Computed values

With r²SCAN+D3(BJ), we obtain for NbV3S10 (Pm) an avg. NN distance (V) of 2.023 Å and an avg. NN distance (Nb) of 2.173 Å.

Calculations on NbVS5 (P21/m) with r²SCAN+D3(BJ) yield an avg. NN distance (V) of 2.049 Å and an avg. NN distance (Nb) of 2.151 Å.